Simulation summary

[HSE06 on r2SCAN geometries] amorphous gallium zinc oxide with an atomic Ga:Zn ratio of 5:1, O atom (bonded to 2 Ga and 2 Zn; 3.17 Å from the defect) at an O vacancy holding one H (charge -1; as H on metal; the missing O was bonded to 3 Ga; nearest metals Ga at 1.6 Å, Ga at 1.7 Å, Ga at 2.2 Å, Ga at 3.2 Å and Ga at 3.3 Å) (remark: such values missed their lab check; a learned potential made the glass; metals trap two of the electrons; the sign means little, as η is near 1): quadrupole coupling C_Q of ¹⁷O = -2.85 MHz